DFT results

At the r2SCAN level, CaRhSn [P4/nmm, no. 129] shows a reflection dip wavelength λ_dip of 490 nm and a reflectance at the dip minimum of 43 %.
According to r2SCAN, Na₂CuSe₂ [Cmc2₁, no. 36] has a reflection dip wavelength λ_dip of 460 nm and a reflectance at the dip minimum of 5 %.